DFT results

formula	space group	system	theory	result
orthorhombic CdGeN₂	Pna2₁, no. 33	light: 520, lifetime: 1, gap: HSE06, bands: semilocal	a photovoltaic cell's simulation (drift-diffusion, with HSE06's gap and AMSET on r2SCAN's bands)	cell efficiency under the laser at 520 nm 50.6 %; open-circuit voltage under the laser at 520 nm 1.75 V; short-circuit current per watt under the laser at 520 nm 399 mA/W; fill factor under the laser at 520 nm 72 %
orthorhombic Al₂As₂GaLiSe₂	Pmc2₁, no. 26	-	a photovoltaic cell's simulation (drift-diffusion, with HSE06's gap and AMSET on r2SCAN's bands)	cell efficiency under the laser at 520 nm 54.3 %; fill factor under the laser at 520 nm 79 %; short-circuit current per watt under the laser at 520 nm 395 mA/W; open-circuit voltage under the laser at 520 nm 1.73 V